Calculated properties

We ran transition-state theory on optB88-vdW//r²SCAN+rVV10 (no better than guessing on published processes) on the initial uptake of tetrakis(dimethylamido)molybdenum with no inhibitor on bare Mo(110) versus methylated amorphous SiO$_{2}$ (a model of SiOCH), with 2.8 Si-CH$_{3}$ and 1.4 OH per nm² (under 10 Pa of precursor) (remark: r2SCAN+rVV10 missed its lab check on sticking probabilities; first steps on ideal surfaces, not a film's selectivity; one patch of a glass that a learned potential made; the slab may have a lower form; this approach missed its lab check on selectivity; uptake on Mo(110) may be too high) and found that its log10 of the uptake rate on Mo(110) over that on SiOCH (150 °C) is 0.0, its log10 of the uptake rate on Mo(110) over that on SiOCH (250 °C) is 0.0 and its log10 of the uptake rate on Mo(110) over that on SiOCH (350 °C) is 0.0.